{"formula": "MoSi2-type Ti₂Pd", "sg": "I4/mmm, No. 139", "xc": "GGA-PBEsol", "energy of formation [eV/atom]": -0.46}
{"formula": "rhombohedral Ba₂SrIn₃Sn₃H₃", "sg": "R3, No. 146", "xc": "r²SCAN", "volume [Å³/atom]": 26.2}
{"formula": "orthorhombic TiGeSi₂O₈", "sg": "Immm, No. 71", "xc": "r²SCAN", "longest distance from Ge to its first shell of neighbours [Å]": 1.950}
{"formula": "orthorhombic InTaO₄", "sg": "Cmmm, No. 65", "case": "(001) in-plane biaxial strain of +4.5%", "xc": "HSE", "calculated smallest direct gap [eV]": 3.789, "energy relative to the unstrained cell [meV/atom]": 47.40, "mean in-plane stress, positive in tension [GPa]": 13.04}
{"formula": "monoclinic SrPbCdO₂ICl", "sg": "Cm, No. 8", "xc": "MGGAC", "calculated smallest direct gap [eV]": 3.687}
{"formula": "monoclinic ordered Cd₀.₇₅Hg₀.₂₅SbAs₀.₅P₀.₅", "sg": "Cm, No. 8", "xc": "GGA-PBEsol", "energy of formation [eV/atom]": 0.12}
{"formula": "trigonal SrSn₂Ge₂", "sg": "P-3m1, No. 164", "xc": "PET-OMat-S (machine-learned potential)", "volume [Å³/atom]": 28.5}
{"formula": "monoclinic Ta₂V₄N₃", "sg": "C2/m, No. 12", "xc": "HSE", "energy of formation [eV/atom]": -1.01}
{"formula": "cubic MgYPdAu", "sg": "F-43m, No. 216", "xc": "HSE", "energy of formation [eV/atom]": -0.86}
{"formula": "tetragonal RhPt₂Zn", "sg": "P4/mmm, No. 123", "xc": "r²SCAN", "lattice constant a [Å]": 3.831, "lattice constant c [Å]": 3.926, "density [g/cm³]": 16.10, "mean distance to the nearest neighbour [Å]": 2.709}
{"formula": "tetragonal TiTaWAl", "sg": "P4mm, No. 99", "xc": "PET-OMat-S (machine-learned potential)", "elastic constant C44 [GPa]": 90.31, "Poisson's ratio (Hill average)": 0.291, "longitudinal speed of sound in a polycrystal [km/s]": 4.994, "transverse speed of sound in a polycrystal [km/s]": 2.711, "elastic Debye temperature [K]": 352.8}
{"formula": "rhombohedral Na₃HgF₆", "sg": "R3, No. 146", "xc": "DFT-LDA", "remark": "doubtful: the average over energy may be far from the value at the Fermi level itself, and can even change the other way", "density of states within about 0.2 eV of the Fermi level [states/eV per atom]": 1.011}
{"formula": "LiCNS", "sg": "R3m", "xc": "rev-vdW-DF2", "volume [Å³/atom]": 20.1}
{"formula": "cubic Y₃HfO", "sg": "Pm-3m, No. 221", "xc": "LAK", "density of states within about 0.2 eV of the Fermi level [states/eV per atom]": 1.334}
{"formula": "orthorhombic RuAsP", "sg": "Pmn2₁, No. 31", "case": "(001) in-plane biaxial strain of +3%", "xc": "r²SCAN", "volume [Å³/atom]": 16.5}
{"formula": "cubic TiAuZn₂", "sg": "Fm-3m, No. 225", "xc": "HSE", "elastic constant C44 [GPa]": 61.89, "Poisson's ratio (Hill average)": 0.381, "longitudinal speed of sound in a polycrystal [km/s]": 4.125, "transverse speed of sound in a polycrystal [km/s]": 1.808, "elastic Debye temperature [K]": 244.8}